Computed values

Task: estimate the DFT-PBEsol result for wurtzite GaN in P63mc (-1.5% biaxial strain in the (0001) plane).
Answer: E_strain 7.195 meV atom⁻¹ and direction-averaged in-plane stress σ_ip (positive for tension) -6.812 GPa

Q: What does PBE+D3(BJ) give for BiSb3S2Te4 in Cm (-0.8% [100] uniaxial strain)?
A: The E_strain is 0.206 meV atom⁻¹ and the uniaxial stress (+ tensile, − compressive) is -0.270 GPa.